Simulation summary

* amorphous InGaZnO4 (cooled at 270 K/ps), O atom (bonded to 1 In, 1 Ga and 1 Zn; 2.45 Å from the defect) at an O vacancy holding two H (charge 0; as two H on metals; the missing O was bonded to 2 In and 2 Zn; nearest metals Zn at 1.8 Å, Zn at 2.0 Å, In at 2.2 Å, Ga at 3.4 Å and Ga at 3.5 Å): r2SCAN (remark: not checked against measurements; a learned potential made the glass; includes a lasting rearrangement of the glass; with the core hole its sign may differ) initial-state O 1s binding-energy shift (relative to its element's mean in the defect-free film) -0.52 eV, initial-state O 1s binding-energy shift (relative to the same atom without the defect) -0.35 eV